Task: estimate the rev-vdW-DF2 result for neutral antisite silicon on the hafnium sublattice (Si_Hf) in ordered Hf0.5Ti0.5Si2 [Amm2, orthorhombic] (30-atom cell, from the pure elements) (remark: doubtful: it includes the strain energy of another functional's geometry).
Answer: formation energy E_f 4.3 eV

Task: estimate the DFT-PBEsol result for the (100) facet of GaMgN [P4/nmm, tetragonal] (7.9 Å film).
Answer: work function φ 3.7 eV

Task: estimate the DFT (r2SCAN) result for a neutral oxygen vacancy (V_O) (3-fold site) in gamma-HMnO2 [P2_1/c, monoclinic] (32-atom cell).
Answer: mean outward displacement of first-shell atoms from the defect site 0.570 Å and maximum host-atom displacement Δr_max 0.572 Å

Q: What does DFT (r2SCAN) give for the (010) facet of Sc2InBN4 [Cm, monoclinic] (5.2 Å film) (remark: doubtful: the cells may differ in a second way, such as a distortion that only some of them made, so their differences needn't come from the stated change)?
A: The VBM depth below vacuum is 4.0 eV.

Q: What does optB88-vdW give for TiS2 [P-3m1]?
A: The E_form is -1.6 eV per atom.
In experiments on TiS2 (P-3m1), the formation enthalpy is -1.4064 eV/atom (A (low-temperature solid), 298 K).

Task: estimate the DFT (LDA) result for a chlorine atom occupying a carbon lattice site (Cl_C) (site 2 of 2) in Zr2CN [P-3m1, trigonal] (1 in 9).
Answer: D(E) averaged from about 0.4 eV below to about 0.4 eV above EF 0.283 states/eV per atom

Q: What does DFT-PBEsol give for the (0001) facet of NiFe2 [P-3m1, trigonal] (9.7 Å film)?
A: The D(E) averaged from about 0.2 eV below to about 0.2 eV above EF is 1.171 states/eV per atom, the spin polarization ratio near the Fermi energy is -71.34 % and the largest local magnetic moment (spin contribution) is 2.953 μB.

Task: estimate the HSE06@PBE result for the (100) facet of AlGa2As3 [Imm2, orthorhombic] (8.0 Å film).
Answer: calculated Eg (direct) 1.962 eV